O vacancy with added N near the amorphous HfO2/amorphous InGaZn4O7 interface, 1.0 angstroms inside the HfO2 (amorphous) from interface 1 by HSE06 (remark: one site in one model; the defect moves or rebonds away from this site; a lower structure may be missing; includes a wider rearrangement of the stack; not checked against measurements) → passivation reaction energy referenced to N2 molecules, with the Fermi level at mid-gap of amorphous InGaZn4O7 (negative = exothermic) 1.95 eV, passivation energy relative to NH3 less 3/2 H2, E_F at midgap of amorphous InGaZn4O7 (negative if exothermic) 3.06 eV
near-interface V_O–N defect in the m-HfO2(001)/a-SiO2 stack, 2.5 Å inside the m-HfO2 layer, measured from interface 1 by r2SCAN (remark: one site in one model; not checked against measurements) → passivation reaction energy (negative if exothermic) exchanging atoms with N2 molecules (Fermi level at mid-gap of monoclinic HfO2) -1.45 eV, passivation reaction energy (negative if exothermic) from NH3, releasing 3/2 H2 (Fermi level at mid-gap of monoclinic HfO2) -0.46 eV